Simulation summary

Crystal, Symmetry, System, Theory, Remark, Result
bare bixbyite In2O3(111), -, "Cl atom (bonded to 3 In of the surface) of the adsorbed product of the step MoO2Cl2 → MoO2Cl* + Cl*, coverage 0.56 per nm²", PBEsol ΔSCF on r2SCAN+rVV10 geometries, not checked against measurements; the product may have lower forms, "E_B(Cl 2p3/2) − E_B(Cl 2p3/2, Cl bonded to Mo in MoO2Cl2 gas) -2.06 eV"
bare W(110), -, "reaction HfCpCl3 → C5H4Cl3Hf* + H* (by C-H scission; HfCpCl3 = trichloro(cyclopentadienyl)hafnium), 1.13 nm² cell", rev-vdW-DF2//r2SCAN+rVV10, r2SCAN+rVV10 missed its lab check on barriers; a lower path may exist; the adsorbed molecule has a nearly broken bond, reaction barrier from the adsorbed state 0.41 eV
SiCl3N(CH3)2(ads) → SiCl2N(CH3)2(ads) + Cl(ads) on Si-terminated PtSi(011) (axes b < a < c), -, -, harmonic transition-state theory on RPBE//rev-vdW-DF2, "the reactant is unbound in this method, so this means little", log10 of the forward rate coefficient in s⁻¹ at 200 °C 5.3; log10 of the forward rate coefficient in s⁻¹ at 300 °C 6.5; log10 of the forward rate coefficient in s⁻¹ at 400 °C 7.5
"In-Ga-Zn oxide (amorphous, 2:1:1 metal atomic ratio)", -, "O atom (neighbours Zn at 2.07 Å (which has 4 O), In at 2.10 Å (5 O), In at 2.11 Å (5 O), In at 2.40 Å (6 O); 3.09 Å from the defect) at an O vacancy (charge +1; the missing O was bonded to 3 In and 1 Zn; nearest metals In at 2.1 Å, Zn at 2.2 Å, In at 2.2 Å, In at 2.6 Å and Ga at 3.3 Å)", HSE06 on r2SCAN geometries, a learned potential made the glass; it may ionize in a larger cell; this form is never the stable one in HSE06, atomic s spin population ρ_s in the PAW sphere 0.007 electrons; p component of the local spin magnetization in the PAW sphere 0.037 electrons
electron-impact ion-pair formation from gas-phase CFBr2 giving CFBr⁺ and Br⁻, -, -, B2GP-PLYP-D3(BJ)//ωB97X-D3(BJ), not checked against measurements, thermodynamic energy threshold E_thr at 0 K 8.44 eV
As DB (backed by 2 Ga) near the Al2O3/GaAs(001) interface (As-terminated GaAs), -, "0.7 Å into the GaAs from interface 1, the upper As-terminated (001) face of GaAs against Al2O3, total charge 0, reaction: among the atoms of As• + H2O, a step that breaks O-H and forms As-H and Al-O", LC-ωPBE, one path at one site in one model; the reactants have a lower arrangement; not checked against measurements, energy of the reaction-path starting point relative to the neutral dangling bond and H2O at infinite separation -0.80 eV
SiH4* → SiH3* + H* on Mo(110) already carrying 3.6 × 10¹⁴ Br adatoms/cm², -, lateral cell area: 1.12 nm², RPBE//rev-vdW-DF2, not checked against measurements; an adsorbed state may be short-lived; it may split as it lands, reaction energy at infinite separation of the adsorbed species -0.49 eV
(2 × 2) reconstruction of H-covered GaP(001), -, "reaction InCl(g) → InCl* (adsorption of a growth species), one H on each dimer, 1.18 nm² cell", HSE06-D3(BJ)//r2SCAN+rVV10, "its k-points omit Γ, so the gap may be too wide", "theoretical gap of the thin slab with its surface states (before adsorption) 2.46 eV; highest occupied level of the slab (before adsorption, relative to vacuum) -5.35 eV; lowest unoccupied level of the slab (before adsorption, relative to vacuum) -2.90 eV; theoretical gap of the thin slab with its surface states (with the molecule adsorbed) 2.42 eV; highest occupied level of the slab (with the molecule adsorbed, relative to vacuum) -5.27 eV; lowest unoccupied level of the slab (with the molecule adsorbed, relative to vacuum) -2.85 eV"
amorphous In-Ga-Zn oxide (In:Ga:Zn = 1:3:6), -, "O atom (bonded to 1 In, 1 Ga and 1 Zn; 3.97 Å from the defect) at interstitial H (charge -1; as a hydroxyl; nearest metals Zn at 2.5 Å, Zn at 2.6 Å, In at 2.7 Å, Ga at 3.0 Å and Zn at 3.0 Å)", DFT-r2SCAN, "not checked against measurements; a learned potential made the glass; it may ionize in a larger cell; metals trap two of the electrons, and in HSE06 such forms are almost never as stable as charge +1; includes a lasting rearrangement of the glass; without the cell's charged background, about 0.2 eV higher per unit of positive charge; with the core hole its sign may differ", "initial-state O 1s binding energy relative to the average for oxygen in the defect-free film 0.36 eV; O 1s BE shift (initial state only, same atom, defective minus pristine) 0.14 eV"
nickel impurity at the CSL Σ9 (221)[1-10] symmetric tilt boundary in fcc silver, -, one impurity atom per 0.76 nm², RPBE, the same calculation in r2SCAN missed its lab check, "lowest segregation energy, referenced to a substitutional site in bulk Ag (negative values favour segregation) -0.04 eV"
W_Mo defect at a depth of 2.3 Å in Mo/Si-terminated tetragonal MoSi2(110), -, -, BEEF-vdW on rescaled rev-vdW-DF2 geometries, the same calculation in rev-vdW-DF2 missed its lab check on pure metals, energy to replace one molybdenum atom with tungsten using the elemental solids as reservoirs 0.47 eV; energy of the impurity at this site relative to the same kind of site 4.6 Å deep (negative means more stable here) 0.02 eV
a-Al2O3 (7.2 OH/nm²), -, "MoO2Cl2 adsorbed on a full inhibitor layer of 1-octanethiol (bound by OctSH + OH* → C8H17S* + H2O; 4.5 per nm²), less one molecule per cell,, slab cell with a surface area of 1.11 nm²", HSE06-D3(BJ)//r2SCAN+rVV10, not checked against measurements; includes a rearrangement of the surface; one patch of a glass that a learned potential made; the slab has a lower form, "adsorption energy for molecular (undissociated) adsorption, negative if favorable -1.33 eV"
AlN(0001) with 75% of the surface Al atoms bearing NH2 and 25% bearing NH3, -, "reaction N-H* + Mo(NtBu)2(NMe2)2 → N-Mo(NtBu)2(NMe2)* + HNMe2 (Mo(NtBu)2(NMe2)2 = bis(tert-butylimido)bis(dimethylamido)molybdenum), slab cell with a surface area of 1.00 nm²", HSE06-D3(BJ)//r2SCAN+rVV10, r2SCAN+rVV10 missed its lab check on barriers; a lower path may exist; crowded by its periodic images; the polar slab has an unscreened field, reaction barrier from the adsorbed state 1.30 eV
"AlN (wurtzite), Sc content 50% of cation sites", -, "(0001) film, in-plane biaxial strain 0%, a single quasi-random Al24Sc24N48 configuration", r2SCAN+rVV10, -, "volume/cation 23.89 Å3; axial ratio 1.423; average internal cell parameter u, in units of c 0.4207; in-plane film stress, averaged over the two in-plane directions (tensile > 0) 0.0 GPa"
"annealed F adlayer on CsCl-type IrAl(110), randomly deposited, areal density 7.9 atoms/nm²", -, "ensemble average over 2 supercells, each 101 Å² in surface area", DFT-r2SCAN, -, "avg. Al-F bond length, deposit–substrate 1.83 Å; avg. Ir-F bond length, deposit–substrate 2.33 Å"
amorphous InGaZnO4 of low density (5.53 g/cm³), -, "O atom (bonded to 1 In, 1 Ga and 1 Zn; 3.38 Å from the defect) at an O vacancy (charge 0; the missing O was bonded to 1 In, 1 Ga and 1 Zn; nearest metals Zn at 1.4 Å, Ga at 1.7 Å, In at 1.9 Å, Zn at 2.8 Å and Zn at 3.4 Å)", LAK on r2SCAN geometries, such values missed their lab check; a learned potential made the glass, nuclear quadrupole coupling constant C_Q of ¹⁷O 4.93 MHz
a single Al adatom on Ru(0001), -, -, DFT-PBEsol, the same calculation in r2SCAN+rVV10 missed its lab check on barriers, "surface migration energy by the hopping mechanism, easiest direction 0.180 eV"
(3-aminopropyl)triethoxysilane adsorbed on β-Si3N4(0001) with 6.0 NH2 and 6.0 NH per nm², -, "coverage 0.67 per nm², intact", r2SCAN+rVV10, -, sum of the net atomic Bader charges over the adsorbate -0.03 e; vacuum level shift ΔE_vac due to adsorption -0.10 eV
"near-interface oxygen vacancy in a-SiO2/a-InGaZnO4, structural model 2", -, "d_int = 3.2 Å (in a-InGaZnO4, from interface #1)", TASK, one site in one model; a metastable level in HSE06; the same calculation in HSE06 missed its lab check, defect level (+1/0) above E_V of a-InGaZnO4 1.22 eV
H-covered Si(001)-2×1, -, "reaction H(g) + H* → H2(g) (abstraction by a radical) at a surface Ge atom next to Si, lateral cell area of 2.36 nm²", RPBE//r2SCAN+rVV10, not checked against measurements, "reaction energy after desorption of the gaseous product, relative to the separated reactants -1.55 eV; reaction energy from separated reactants to adsorbed products, before desorption -1.55 eV; energy of desorption of the gaseous product 0.00 eV"
MnP-type NiSi, Pnma, In on Ni's site, DFT-r2SCAN, not checked against measurements, "lowest eigenvalue of the elastic dipole tensor (positive for lattice expansion) 13.8 eV; intermediate principal elastic dipole component (sign convention: positive = expansive) 19.5 eV; highest principal component of the elastic dipole tensor, P_max (positive for expansion of the host) 20.4 eV"
"fluorinated (10-10)-oriented wurtzite ZnO, fluorine areal density 11.9×10¹⁴ cm⁻²", -, "ligand transfer F* + HI → I* + HF, which hands I to a top Zn atom (originally bonded to 4 F and 1 O), A = 1.34 nm² per surface cell", transition-state theory on rev-vdW-DF2//r2SCAN+rVV10, "r2SCAN+rVV10 missed its lab check on barriers; the surface is metastable, as it has a lower form", "log10 of the rate per empty site in s⁻¹ for gas-phase reactant at 1 Torr crossing the barrier at 150 °C 3.8; log10 of the rate per empty site in s⁻¹ for gas-phase reactant at 1 Torr crossing the barrier at 250 °C 3.4; log10 of the rate per empty site in s⁻¹ for gas-phase reactant at 1 Torr crossing the barrier at 350 °C 3.2; base-10 logarithm of the forward rate constant in s⁻¹ at 150 °C, with the adsorbed state as the initial state 11.3; base-10 logarithm of the forward rate constant in s⁻¹ at 250 °C, with the adsorbed state as the initial state 11.4; base-10 logarithm of the forward rate constant in s⁻¹ at 350 °C, with the adsorbed state as the initial state 11.5"
aqueous Si–N bond cleavage in Si(NH2)2F-NH2 (Si3N4 cluster model) by H2O with the assistance of H3PO4, -, "3 extra explicit H2O, [etchant] = 1 M, associative pathway", LC-ωPBE-D3(BJ)/SMD//B3LYP-D4, this method missed its lab check; ωB97M-V's Si-N barriers are far below those from measured etch rates, "activation free energy at 25 °C (largest rise from the reactants or any earlier minimum, on or off the pathway) 103.6 kJ mol⁻¹; decadic logarithm of the Eyring–Polanyi rate per bond in s⁻¹ at 25 °C with etchant at 1 mol dm⁻³ -5.4"
gaseous Rh(NMe2)2, -, name: bis(dimethylamido)rhodium, ωB97M-V//ωB97X-D3(BJ), -, ground-state spin multiplicity (2S + 1) 2
amorphous SiO2 with 4.1 OH per nm², -, "reaction O-H* + Ir(acac)3 → O-Ir(acac)2* + Hacac (Ir(acac)3 = tris(acetylacetonato)iridium) at a full inhibitor layer of (dimethylamino)trimethylsilane (bound by SiMe3(NMe2) + H* → SiC3H9* + C2H7N; 2.8 per nm²), 1.45 nm² cell, gas at 10 Pa", transition-state theory on HSE06-D3(BJ)//r2SCAN+rVV10, "not checked against measurements; from a constrained structure, not a true saddle; one patch of a glass that a learned potential made; the slab has a lower form; with estimated vibrations", log10 of the reaction probability per impingement at T = 250 °C -48.1
fcc Cu(111) / 1 atomic plane of hcp Ru(0001) / fcc Cu(111) junction, -, "listed from the bottom up, coherent, strained by up to 6.5%, close-packed rows parallel, the two leads aligned", LDA + Landauer transport, the same calculation in r2SCAN missed its lab check on sharp joins of pure metals; an idealized interface; its magnetic state is unsure, spin-up resistance-area product 0.693 fΩ m²; specific resistance for spin-down electrons 0.693 fΩ m²
SiO2/Si(001) (model 2), -, Si atom (bonded to 2 O at 1.64 Å and 2 Si at 2.43 to 2.44 Å; 0.8 Å into the Si from the interface) in a stack, r2SCAN ΔSCF on HSE06 geometries, atoms' shifts narrowly missed their lab check; one small model of the interface; the frozen core made Si's shifts 12% too large in test molecules, ΔBE(Si 2p) vs. the mean in the Si interior 2.06 eV
Ga-Zn-O in the amorphous phase (Ga:Zn at. ratio 5:1), -, "O atom (bonded to 3 Ga and 1 Zn; 2.75 Å from the defect) at an O vacancy (charge 0; the missing O was bonded to 2 Ga and 2 Zn; nearest metals Ga at 1.5 Å, Ga at 1.7 Å, Zn at 2.5 Å, Zn at 2.6 Å and Ga at 3.3 Å)", HSE06 on r2SCAN geometries, "such values missed their lab check; a learned potential made the glass; the sign means little, as η is near 1", nuclear quadrupole coupling constant C_Q of ¹⁷O -2.51 MHz
m-hafnia, -, "mercury-for-hafnium substitution, lowest-energy configuration for each charge state", DFT-r2SCAN, not checked against measurements, "(−/0) acceptor level above the valence band 0.19 eV; pressure coefficient of the energy separation from the VBM up to the (0/-1) level -8 meV/GPa; d(E_C − E_T)/dp, 0/-1 level 13 meV/GPa"
"silicon and titanium co-doped ZrO2, monoclinic P21/c polymorph, 6.25% and 6.25% of cation sites respectively", -, "no applied stress, one SQS realization with cell contents Zr28Si2Ti2O64", r2SCAN+rVV10, not checked against measurements; the monoclinic phase is strongly distorted, theoretical electronic band gap (counting any defect levels) 3.4 eV
In-Ga-O in the amorphous phase (In:Ga at. ratio 1:2), -, "In atom (bonded to 5 O at 2.09 to 2.17 Å), undefected host, quenched structure no. 2", HSE06 on r2SCAN geometries, "such values missed their lab check, which had only other elements; a learned potential made the glass", ¹¹⁵In quadrupolar coupling constant C_Q 129 MHz
Mo at an W site in a-W50Si20N30, -, "sample mean, one value per site", RPBE on r2SCAN geometries, not checked against measurements; a learned potential made the glass, substitutional formation energy referenced to bulk Mo and bulk W -0.30 eV